Crystal, System, Method, Remark, Result
a-InGaZnO4 model prepared by cooling at 3 K/ps, "O atom (of a hydroxyl; neighbours Ga at 1.84 Å (which has 4 O), Ga at 1.99 Å (3 O); H at 1.017 Å; 1.02 Å from the defect) at interstitial H (charge -1; as a hydroxyl; nearest metals Ga at 2.4 Å, Ga at 2.4 Å, Zn at 2.5 Å, In at 3.1 Å and In at 3.2 Å)", HSE06 on r²SCAN geometries, "such values missed their lab check; a learned potential made the glass; metals trap two of the electrons, and in HSE06 such forms are almost never as stable as charge +1; includes a lasting rearrangement of the glass", quadrupole coupling C_Q of ¹⁷O 4.69 MHz; field-gradient asymmetry η 0.76
5-layer stack of MoS2 in AbA CaC AbA CaC AcA stacking, "anion positions in capital letters, lowest atomic plane first", rev-vdW-DF2 with spin-orbit coupling, not checked against measurements, mean electrostatic potential at layer 2's atoms minus layer 1's (from the bottom) 70.1 mV; mean electrostatic potential at layer 3's atoms minus layer 2's (from the bottom) -60.1 mV; mean electrostatic potential at layer 4's atoms minus layer 3's (from the bottom) 59.8 mV; mean electrostatic potential at layer 5's atoms minus layer 4's (from the bottom) -9.0 mV
rocksalt-structured ZnO with substitutional Sc (4.17% of cation sites) and charge-compensating cation vacancies (2.08% of cation sites), "stress-free, Zn45Sc2O48 SQS supercell, one configuration", GGA-PBEsol, the same calculation in HSE06 missed its lab check, calculated band gap (counting any defect levels) 0.95 eV
single copper atom on the TiN(111) surface capped by a full NH monolayer at the lattice sites of the next nitrogen layer, unreacted adsorbed state, GGA-PBEsol, the same calculation in r2SCAN+rVV10 missed its lab check; an idealized termination, binding energy against the free atom (positive if bound) 2.36 eV